{"formula": "NpAl2", "sg": "Fd-3m", "case": "(100) surface, ending in half a plane of Al over Np", "xc": "r²SCAN", "site-projected magnetic moment of the outermost Np atoms [μB]": 4.07}
{"formula": "rock-salt MnO", "sg": "Fm-3m", "case": "(110) surface, ending in MnO over MnO", "xc": "r²SCAN+U", "site-projected magnetic moment of the outermost Mn atoms [μB]": 4.08}
{"formula": "Sr2YRuO6", "sg": "P21/c", "case": "(10-1) surface, ending in O over O and O", "xc": "r²SCAN", "site-projected magnetic moment of the outermost Ru atoms [μB]": 1.37}
{"formula": "triclinic Cs3MnO3", "sg": "P-1", "case": "(001) surface, top layer O, then Cs", "xc": "r²SCAN+U", "remark": "The ionisation energy lies outside the usual range, so it may be wrong", "site-projected magnetic moment of the outermost Mn atoms [μB]": 3.13}
{"formula": "FeB-type CuEu", "case": "(101) surface, top layer Eu, then Eu and Cu", "xc": "r²SCAN", "site-projected magnetic moment of the outermost Eu atoms [μB]": 6.94}
{"formula": "orthorhombic CaCo2Ga3", "sg": "Cmcm", "case": "(110) surface, top layer Ga, then Ca", "xc": "r²SCAN", "site-projected magnetic moment of the outermost Co atoms [μB]": 1.42}
{"formula": "Rb2Co3S4", "sg": "Ibam", "case": "(112) surface, ending in half a plane of Co over RbS", "xc": "r²SCAN", "site-projected magnetic moment of the outermost Co atoms [μB]": 2.09}
{"formula": "YCoGe", "sg": "Pnma", "case": "(001) surface, ending in Y over Ge", "xc": "r²SCAN", "site-projected magnetic moment of the outermost Co atoms [μB]": 0.99}
{"formula": "monoclinic Ag2O8P2V", "sg": "P21/c", "case": "(011) surface, top layer half a plane of O, then half a plane of O and Ag2O", "xc": "r²SCAN+U", "site-projected magnetic moment of the outermost V atoms [μB]": 0.74}
{"formula": "triclinic Ba2CaO6Re", "sg": "P-1", "case": "(111) surface, top layer half a plane of Ca, then Ba", "xc": "r²SCAN", "site-projected magnetic moment of the outermost Re atoms [μB]": 0.35}
{"formula": "monoclinic F5FeSr", "sg": "P21/c", "case": "(001) surface, top layer F, then F and F", "xc": "r²SCAN+U", "site-projected magnetic moment of the outermost Fe atoms [μB]": 3.91}
{"formula": "trigonal BaF6MnZn", "sg": "P312", "case": "(11-20) surface, top layer F, then F and F", "xc": "r²SCAN+U", "site-projected magnetic moment of the outermost Mn atoms [μB]": 4.06}